DFT results

We ran rev-vdW-DF2//r²SCAN+rVV10 on the ligand transfer F* + SiCl2(CH3)2 → Cl* + SiFCl(CH3)2, which hands Cl to a top Ga atom (originally bonded to 5 F) on GaF3(01-12), fivefold site (2.01 nm² surface cell) (remark: not checked against measurements) and found that its energy of the most strongly bound state found relative to the separated reactants is -1.77 eV.